Calculated properties

r2SCAN run on BaNd2Ir2H12Te (space group P21/m) finished: density = 6.93 g/cm³, energy above competing phases = 8 meV/atom